Simulation summary

1. tungsten disilicide [I4/mmm, tetragonal], silicon-on-tungsten-site plus tungsten monovacancy pair: RPBE (remark: the same calculation in r2SCAN missed its lab check on diffusion in compounds; a lower path may exist) migration barrier (in the basal plane) 4.38 eV, migration barrier counted from the lowest metastable state on its path (in the basal plane) 4.26 eV, migration barrier (along c) 6.28 eV
2. diffusion of the pair of substitutional B and a vacancy on Si sites along the (110) twin boundary in MnP-type NiSi: DFT-PBEsol (remark: not checked against measurements; a path might leave an antisite behind) migration barrier (along [001]) 1.32 eV, migration barrier (along [1-10]) 1.32 eV, migration barrier in the easiest direction minus the bulk's 0.39 eV, migration barrier in the easiest direction minus the bulk's, plus the segregation energy -0.67 eV
3. W [Pm-3n], Sn migration by the vacancy mechanism, on W's site, paired with a vacancy of W: optB86b-vdW on r²SCAN geometries (remark: not checked against measurements) migration barrier (in all three dimensions) 3.27 eV, top of the highest hop in which the guest moves (above the lowest guest-vacancy pair) 1.37 eV, solute-vacancy binding energy (positive if they attract) 0.92 eV
4. dimolybdenum carbide [Pbcn, orthorhombic], vacancy-assisted Re migration, on the Mo site, paired with a V_Mo, axes a < c < b: RPBE on r²SCAN geometries (remark: not checked against measurements; activation energies built on it missed their lab check) migration barrier (within the (010) plane) 2.72 eV, upper bound on the migration barrier (in all three dimensions) 3.15 eV, top of the highest hop in which the guest moves (above the lowest guest-vacancy pair) 2.72 eV